First-principles data

bare Co(0001), surface Co atom (bonded to H and 9 Co; level with the adsorbate-free surface's top heavy atom; one of 2 alike) beside the adsorbed product of the step OMe* → H2C=O* + H* (earlier: OMe is adsorbed alone), coverage 1.19 per nm² by RPBE ΔSCF on r2SCAN+rVV10 geometries (remark: the product may have lower forms; about the mean of a spin-split line) → E_B(Co 2p3/2) − E_B(substrate Co 2p3/2) -0.17 eV